Simulation summary

PBEsol predicts that the (100) face of monoclinic Co2Pt5Ni3 (C2/m, no. 12) (film thickness 12.2 Å) has a γ_surf of 2.59 J/m².
r2SCAN+D3(BJ) gives an ultrathin sheet of monoclinic Mo2SSe2Te (Cm, no. 8) (N = 3 layers) a conduction-band effective mass of 0.61 m_e.
PBEsol predicts that cubic Ti4Mn4VFe3Al4 (P-43m, no. 215) (remark: doubtful) has an E_f of -0.32 eV per atom.
r2SCAN+SOC gives the (11-20) face of trigonal Th2N2Se (P-3m1, no. 164) (film thickness 8.0 Å) an electron affinity of 2.19 eV.
optB88-vdW predicts that orthorhombic HfTiMoC2N (Imm2, no. 44) has a mean density of states in a window of roughly ±0.4 eV centred on EF of 0.384 states/eV per atom.
MS-PBEl gives a neutral Se-on-Ag antisite defect (SeAg) (site 1 of 2) in orthorhombic MgAg2TeSe4 (Imma, no. 74) (vs. pure elements, 32 atoms/cell) (remark: doubtful: it includes the strain energy of another functional's geometry) a ΔEf of 0.43 eV.
PBEsol gives a neutral Rb vacancy (VRb) in monoclinic CsRbK2Cl4 (P2/m, no. 10) (supercell of 32 atoms) a calculated widest gap in the density of states around EF of 5.031 eV and a calculated HOMO-LUMO gap of 0.000 eV.
SevenNet-l3i5 (machine-learned potential) gives D019 Ti3Sn (P63/mmc) an average volume per atom of 18.0 A^3/atom.
PBEsol predicts that tetragonal CaPtGeSi2 (I4mm, no. 107) (remark: without LO-TO splitting) has a highest phonon wavenumber at q = 0 (without LO–TO splitting) of 350 cm-1.
r²SCAN gives Cl at the Fe position (ClFe) (site 2 of 2) in orthorhombic iron disilicide (1 out of 16) a M_tot per cell of 1 μ_B and a maximum atom-resolved spin moment of 0.358 μ_B.
r²SCAN predicts that a neutral Al-on-Co antisite defect (AlCo) (site 1 of 2) in tetragonal Ti2IrRhCo2Al2 (P-4m2, no. 115) (supercell of 32 atoms) has a mean density of states in a window of roughly ±0.4 eV centred on EF of 0.315 states/eV per atom, a spin polarisation of the electronic states near the Fermi level of 92.09 %, a M_tot per cell of 8 μ_B and a maximum atom-resolved spin moment of 1.346 μ_B.
HSE06 gives monoclinic GaAlBAs3 (Cm, no. 8) an E_f of -0.27 eV per atom.
PBEsol predicts that Ti6CuTe2 (P-62m) has an average volume per atom of 17.1 A^3/atom.
optB88-vdW gives W3MoS3Se5 (Pm) a calculated widest gap in the density of states around EF of 0.920 eV and a calculated HOMO-LUMO gap of 0.920 eV.
HSE06 predicts that a neutral P vacancy (VP) (next to 3 Ga and 1 In) in orthorhombic InGa5P3As3 (Pmm2, no. 25) (vs. pure elements, 24 atoms/cell) (remark: doubtful: it includes the strain energy of another functional's geometry) has a ΔEf of 3.25 eV.
MACE-MPA-0 (machine-learned potential) gives a neutral native Sr interstitial (Sr_i) in trigonal Ba5Sr2Au2 (P-3m1, no. 164) (vs. pure elements, 36 atoms/cell) (remark: doubtful: the cell, or its vacuum, may be too small for this result) a ΔEf of 1.10 eV.